{"formula": "Hf2Ge0.75Ga0.25", "sg": "I4/mcm", "case": "random alloy", "xc": "DFT (r2SCAN)", "ΔH_mix [meV/atom]": -8.9, "interaction parameter Ω [eV per shared site]": -0.142, "mass density [g/cm^3]": 12.31, "volume expansion relative to Vegard's rule [%]": 0.0}
{"formula": "Gd2NCl3", "sg": "Pbcn", "case": "(100) surface, ending in Cl over Gd, from the bulk band edges", "xc": "hybrid DFT (HSE06)", "VBM depth below vacuum [eV]": 7.51}
{"formula": "Cu2As4S3Cl2", "sg": "No. 11", "xc": "r²SCAN+rVV10", "shortest interlayer contact distance d_min [angstrom]": 3.25}
{"formula": "BaGa2Se4", "sg": "Cccm", "case": "Se on Ga's site", "xc": "r²SCAN+rVV10 with HSE06 band edges", "(3−/2−) thermodynamic transition level above the valence band edge [eV]": 2.50, "(3−/2−) thermodynamic transition level below the conduction band edge [eV]": 0.32}
{"formula": "Ca2SiO3(OH)2", "sg": "Pbca", "case": "(001) surface, ending in Ca over O", "xc": "DFT (r2SCAN)", "outward relaxation of surface Ca atoms relative to the slab center [angstrom]": -0.56}
{"formula": "rocksalt thulium antimonide (100)", "case": "outermost layer TmSb, subsurface TmSb", "xc": "r²SCAN+rVV10", "surface energy σ [J/m2]": 0.79}
{"formula": "Cs2CrH4F10", "sg": "P21/c", "case": "(001) surface, ending in half a plane of F over H, half a plane of F and Cs", "xc": "r²SCAN+U", "local moment on the chromium atoms nearest the surface [μ_B]": 1.61}
{"formula": "BaSm2PtO5", "sg": "No. 127", "case": "platinum-on-barium antisite defect", "xc": "r²SCAN with HSE06 band edges", "remark": "4f levels left out", "(+/2+) thermodynamic transition level above the valence band edge [eV]": 0.42, "(+/2+) thermodynamic transition level below the conduction band edge [eV]": 3.48, "(0/+) thermodynamic transition level above the valence band edge [eV]": 0.79, "(0/+) thermodynamic transition level below the conduction band edge [eV]": 3.10, "(−/0) thermodynamic transition level above the valence band edge [eV]": 1.11, "(−/0) thermodynamic transition level below the conduction band edge [eV]": 2.78}
{"formula": "LaAg8Al4", "sg": "I4/mmm", "case": "(100) surface, ending in Ag over Ag and 4 Al and, on the other side, ending in LaAg4 over Ag", "xc": "DFT (r2SCAN)", "average surface energy [J/m2]": 1.09, "mean direction-averaged surface stress (tensile positive) [N/m]": 1.0}
{"formula": "Ca3Al3NbSi2O14", "sg": "P321", "case": "Mg on Al's site", "xc": "hybrid DFT (HSE06)", "(+/3+) thermodynamic transition level above the valence band edge [eV]": 0.41, "(+/3+) thermodynamic transition level below the conduction band edge [eV]": 5.18, "(−/+) thermodynamic transition level above the valence band edge [eV]": 0.80, "(−/+) thermodynamic transition level below the conduction band edge [eV]": 4.79}
{"formula": "Y3Pd (010)", "sg": "No. 62", "case": "outermost layer Y, subsurface YPd", "xc": "DFT (r2SCAN)", "outward relaxation of surface Y atoms relative to the slab center [angstrom]": -0.16}
{"formula": "carbon", "sg": "No. 227", "case": "oxygen at a substitutional site next to magnesium at a substitutional site", "xc": "DFT (r2SCAN)", "binding energy ((Mg_{C}–O_{C})²⁺ from Mg_{C}⁺ + O_{C}⁺, positive = bound) [eV]": 4.03, "binding energy ((Mg_{C}–O_{C})⁺ from Mg_{C}⁰ + O_{C}⁺, positive = bound) [eV]": 4.98, "binding energy ((Mg_{C}–O_{C})⁰ from Mg_{C}⁰ + O_{C}⁰, positive = bound) [eV]": 5.55, "binding energy ((Mg_{C}–O_{C})⁻ from Mg_{C}⁻ + O_{C}⁰, positive = bound) [eV]": 5.47, "binding energy ((Mg_{C}–O_{C})²⁻ from Mg_{C}²⁻ + O_{C}⁰, positive = bound) [eV]": 4.52}
{"formula": "ZnGa2VO6 (11-1)", "sg": "No. 15", "case": "outermost layer ZnO, subsurface Ga, from the bulk band edges", "xc": "r²SCAN+U", "VBM depth below vacuum [eV]": 6.35}
{"formula": "Sr3Ta6Si4O26", "sg": "No. 189", "case": "tantalum-site vacancy", "xc": "r²SCAN with HSE06 band edges", "remark": "further charges may be stable", "(2+/3+) thermodynamic transition level above the valence band edge [eV]": 1.06, "(2+/3+) thermodynamic transition level below the conduction band edge [eV]": 3.65, "(0/2+) thermodynamic transition level above the valence band edge [eV]": 1.67, "(0/2+) thermodynamic transition level below the conduction band edge [eV]": 3.03, "(5−/0) thermodynamic transition level above the valence band edge [eV]": 2.23, "(5−/0) thermodynamic transition level below the conduction band edge [eV]": 2.47}
{"formula": "CaO2", "sg": "C2/c", "case": "self-trapped electron", "xc": "DFT (r2SCAN)", "polaron self-trapping energy [eV]": 2.32, "trap level below the conduction band edge [eV]": 4.00, "distortion energy E_dist [eV]": 1.68, "activation energy for hopping [eV]": 0.44}
{"formula": "divanadium carbide (111)", "sg": "No. 60", "case": "outermost layer V, subsurface V and V", "xc": "DFT (r2SCAN)", "outward relaxation of surface V atoms relative to the slab center [angstrom]": -0.19}
{"formula": "ordered Hf0.5Zr0.5O2", "sg": "No. 7", "case": "tungsten-for-hafnium substitution next to a silicon-for-hafnium substitution, ordered alloy structure", "xc": "hybrid DFT (HSE06)", "remark": "some electrons of Si_Hf–W_Hf(-6) may be the host's own; Si_Hf–W_Hf(-6) may not be converged; the host may rearrange around Si_Hf–W_Hf(-6); some electrons of Si_Hf(-2) may be the host's own; some electrons of W_Hf(-6) may be the host's own; W_Hf(-6) may not be converged; the host may rearrange around W_Hf(-6)", "binding energy (E_F at the CBM, positive = bound) [eV]": -0.46}
{"formula": "wurtzite indium(III) antimonide", "sg": "No. 186", "case": "indium self-interstitial", "xc": "DD-RSH-CAM", "remark": "further charges may be stable", "(0/+) thermodynamic transition level above the valence band edge [eV]": 0.45, "(0/+) thermodynamic transition level below the conduction band edge [eV]": 0.00}
{"formula": "SrCu2O4", "sg": "I41/a", "case": "interstitial Cu", "xc": "r²SCAN with HSE06 band edges", "remark": "further charges may be stable", "E_ZPL (hole capture, initial charge +1) [eV]": 1.23, "lattice reorganization energy λ (h⁺ capture, initial q = +1) [eV]": 0.15, "mean phonon energy E_ph for capture of a hole by the +1 charge state [meV]": 47, "lower bound on the Huang–Rhys factor S for hole capture in charge state +1": 3.3, "classical hole capture barrier (q = +1) [eV]": 1.92, "vertical emission energy for radiative hole capture by the +1 state [eV]": 1.08}
{"formula": "HfI4", "sg": "C2/c", "case": "Ho on Hf's site", "xc": "r²SCAN+rVV10 with HSE06 band edges", "remark": "further charges may be stable", "ZPL energy for electron capture by the 0 charge state [eV]": 1.74, "Franck–Condon shift for electron capture at charge 0 [eV]": 0.83, "avg. phonon energy (e⁻ capture at q = 0) [meV]": 11, "lower bound to the Huang-Rhys S factor for electron capture at a centre in charge state 0": 77.9, "classical NMP barrier (e⁻ capture, initial charge state 0) [eV]": 0.25, "vertical emission energy for radiative electron capture by the 0 state [eV]": 0.91}
{"formula": "zinc-blende GaAs", "sg": "F-43m", "case": "As on Ga's site", "xc": "r²SCAN with HSE06 band edges", "E_ZPL (hole capture, initial charge 0) [eV]": 0.73, "lattice reorganization energy λ (h⁺ capture, initial q = 0) [eV]": 0.18, "mean phonon energy E_ph for capture of a hole by the 0 charge state [meV]": 24, "lower bound on the Huang–Rhys factor S for hole capture in charge state 0": 7.4, "classical hole capture barrier (q = 0) [eV]": 0.43, "vertical emission energy for radiative hole capture by the 0 state [eV]": 0.55}
{"formula": "Sr6SeS5", "sg": "No. 12", "case": "sulfur self-interstitial", "xc": "r²SCAN+rVV10 with HSE06 band edges", "E_ZPL (hole capture, initial charge -2) [eV]": 2.76, "lattice reorganization energy λ (h⁺ capture, initial q = -2) [eV]": 1.05, "mean phonon energy E_ph for capture of a hole by the -2 charge state [meV]": 16, "lower bound on the Huang–Rhys factor S for hole capture in charge state -2": 64.8, "classical hole capture barrier (q = -2) [eV]": 0.70, "vertical emission energy for radiative hole capture by the -2 state [eV]": 1.71}
{"formula": "ordered SrSe0.75S0.25", "sg": "No. 123", "case": "sulfur-site vacancy", "xc": "r²SCAN+rVV10 with HSE06 band edges", "remark": "further charges may be stable", "photoluminescence linewidth at room temperature for recombination of a conduction-band electron with the defect in charge state +2 [eV]": 0.44}
{"formula": "LaAu (100)", "sg": "No. 62", "case": "outermost layer Au, subsurface La", "xc": "DFT (r2SCAN)", "work function [eV]": 3.65}
{"formula": "ordered Mg0.25Zn0.75O", "sg": "No. 31", "case": "aluminum-for-zinc substitution, site 2a: 0 0.83 0.5", "xc": "r²SCAN with HSE06 band edges", "(0/+) thermodynamic transition level above the valence band edge [eV]": 3.15, "(0/+) thermodynamic transition level below the conduction band edge [eV]": 0.06}
{"formula": "antimony sulfide", "sg": "No. 2", "case": "hydrogen at an interstitial site", "xc": "hybrid DFT (HSE06)", "(−/+) thermodynamic transition level above the valence band edge [eV]": 1.59, "(−/+) thermodynamic transition level below the conduction band edge [eV]": 0.85}
{"formula": "CuZnF4 (010)", "sg": "No. 15", "case": "outermost layer 4 F, subsurface Zn, from the bulk band edges", "xc": "DFT (r2SCAN)", "VBM depth below vacuum [eV]": 8.15}
{"formula": "MoTeO6", "sg": "R-3", "case": "Tb on Mo's site", "xc": "DD-RSH-CAM", "remark": "4f levels left out", "(+/3+) thermodynamic transition level above the valence band edge [eV]": 2.17, "(+/3+) thermodynamic transition level below the conduction band edge [eV]": 1.30}
{"formula": "Zn8TeSe7", "sg": "F-43m", "case": "Co on Zn's site, site 16e at 0.13 0.13 0.13", "xc": "r²SCAN with HSE06 band edges", "number of unpaired electrons (q = 0)": 3, "number of unpaired electrons (q = -1)": 2}
{"formula": "scheelite-type yttrium orthovanadate", "case": "vanadium-on-yttrium antisite defect", "xc": "r²SCAN with HSE06 band edges", "number of unpaired electrons (q = +2)": 0.00, "number of unpaired electrons (q = +1)": 1, "number of unpaired electrons (q = 0)": 2, "number of unpaired electrons (q = -1)": 3}
{"formula": "CaPt4Au (110)", "sg": "No. 216", "case": "outermost layer a half-occupied layer of Pt, subsurface CaPt2Au", "xc": "DFT (r2SCAN)", "work function [eV]": 4.76}
{"formula": "Sr2ZnBiP", "sg": "No. 11", "case": "oxygen-for-phosphorus substitution, under the most favorable growth conditions for the defect", "xc": "r²SCAN+rVV10 with HSE06 band edges", "ΔH_f (E_F = E_VBM + E_g/2) [eV]": 1.64}